Computed values

compound; case; functional; remark; E_a relative to separately adsorbed reactants [eV]
reaction of adsorbed MoO2Cl2 with adsorbed SiH3 to form adsorbed MoO2Cl and SiH3Cl on Mo(111); -; rev-vdW-DF2; "this method missed its lab check; only an estimate, as no saddle converged"; 2.80
reaction Ir(acac)(CO)2* + O* → Ir(CO)2* + CH3C(O)2CHC(CH3)O* on Ir(211); acac: acetylacetonate; r2SCAN+rVV10//rev-vdW-DF2; "the same calculation in rev-vdW-DF2 missed its lab check; the saddle is only one stage's, and another may be higher; DFT didn't follow the whole path; the saddle is mainly another motion than the bond's breaking"; 2.45
the reaction RuOF4* + AlH2* → RuOF3* + AlH2F* on Ru(0001); -; r2SCAN+rVV10//rev-vdW-DF2; "the same calculation in rev-vdW-DF2 missed its lab check; a lower minimum lies just before the saddle; further bonds break past the saddle; the top lies below the separated reactants or products"; -0.57
the reaction H2O* + O* → 2 OH* on Si-terminated Mo5Si3(110); -; r2SCAN+rVV10//rev-vdW-DF2; the same calculation in rev-vdW-DF2 missed its lab check; 0.48
reaction Rh(EtCp)* + O* → Rh* + cyclo[C(CH2CH3)(O)CHCHCHCH]* on Rh(211); -; rev-vdW-DF2; "this method missed its lab check; the saddle is only one stage's, and another may be higher; DFT didn't follow the whole path"; 2.08
reaction Co(EtCp)2* + H* → Co(EtCp)* + EtCpH* on Al/Co-terminated CoAl(110); EtCpH: 1-ethylcyclopentadiene; r2SCAN+rVV10//rev-vdW-DF2; "the same calculation in rev-vdW-DF2 missed its lab check; the energy of spin polarization is rev-vdW-DF2's; may be too high, as its change with spin is borrowed; DFT didn't follow the whole path; the slab's lower magnetic state isn't used"; 1.47
the reaction Ni(EtCp)2* + H* → Ni(EtCp)* + EtCpH* on Ni/Si-terminated NiSi(111); EtCpH: 1-ethylcyclopentadiene; RPBE//rev-vdW-DF2; "the path may rise further; only an estimate, as no saddle converged"; 1.89
*AlH3Cl + *NiCl → *AlH2Cl + *NiHCl on the mixed Al/Ni-terminated NiAl(110) surface; -; rev-vdW-DF2; this method missed its lab check; 0.36
reaction MoO2Cl2* + SiH3* → MoO2Cl* + SiH3Cl* on Si-terminated hexagonal MoSi2(10-11); -; r2SCAN+rVV10//rev-vdW-DF2; "the same calculation in rev-vdW-DF2 missed its lab check; further bonds break past the saddle"; 1.23
TiBr4 + AlH3 → AlH3Br + TiBr3 reaction with all species adsorbed on Al-terminated Al3Ti(110); -; rev-vdW-DF2; "this method missed its lab check; the program warned about an electronic state"; 0.50